DFT results

crystal; system; method; mean length of the Pt–O bonds to the ligand's carboxyl donors [Å]; average Pt–OH₂ bond length [Å]; number of hydrogen bonds donated to outer-sphere water molecules; number of HOH···solute hydrogen bonds from the outer waters
aqueous [Pt(C2H3O2)2(H2O)2]; "square planar, singlet, ligand bound by 2 carboxyl O; ligand, in any protonation state: acetate"; B3LYP-D4/C-PCM with 12 explicit outer waters; 2.027; 2.046; 2; 4